| crystal | symmetry | case | theory | remark | classical barrier for hole capture at charge state 0 (configuration-coordinate diagram) [eV] | non-radiative hole-capture barrier by Marcus theory, starting from charge state 0 [eV] |
|---|---|---|---|---|---|---|
| monoclinic hafnium(IV) oxide | P2_1/c | S(O), on the O site with 3 Hf neighbours at a mean 2.08 Å, net spin 1 μB at charge +1 and 0 μB at charge 0 | DD-r²SCAN | it has rearranged away from the named sites; one charge is never the lowest (negative U); the host also self-traps holes; such barriers missed their lab check, and real ones can be far lower | 0.36 | 0.09 |